monoclinic gadolinium gallium oxide GdGa₃O₆ (Cm, #8) | PBEsol | electron effective mass: 0.27 electron masses
ScIn2AlO6 (R3) | PBEsol (remark: doubtful: the differences between the cells may be largely numerical noise or rounding) | electron effective mass: 0.32 electron masses
orthorhombic CaRbBr₂I (Pmma, #51), uniaxial [001] strain of -2.4% | LDA | electron effective mass: 0.33 electron masses
cubic perovskite TiBaO₃, +1% axial strain along [110] at fixed cross-section | GLLB-SC | electron effective mass: 0.78 electron masses; vs expt.: unstrained TiBaO3 (P4mm): electron mass = 6.5 m_e